We ran DFT-HSE06 on CsNaCoBr₄ (space group P2₁/m, monoclinic) and found that its calculated E_gap is 4.20 eV.
We ran DFT-r2SCAN on Ti₄ZnGeC₂ (space group P-6m2, hexagonal) and found that its ε2^inter(0.5 eV) is 58, its ε2^inter(0.75 eV) is 44, its ε2^inter(1 eV) is 45, its ε2^inter(1.25 eV) is 25, its ε2^inter(1.5 eV) is 18 and its ε2^inter(2 eV) is 17.
When La3Pd3Zn8 (space group Immm) is calculated with DFT-r2SCAN, the R(450 nm) is 55 %, the R(550 nm) is 59 %, the R(633 nm) is 58 % and the R(650 nm) is 59 %.
We ran DFT-r2SCAN on SrGd₂F₈ (space group C2/m, monoclinic) and found that its mean Bader basin volume V_Bader of Sr is 16.8 Å³, its mean Bader basin volume V_Bader of Gd is 13.6 Å³ and its mean Bader basin volume V_Bader of F is 13.4 Å³.